DFT results

Within DFT-r2SCAN, Ba4Cu8TeSe7 (Pm) (remark: doubtful: it includes the strain energy of another functional's geometry) is found to have a ΔE_mix vs. Pnma BaCu2Te2 and Pnma BaCu2Se2 of 13.92 meV/atom.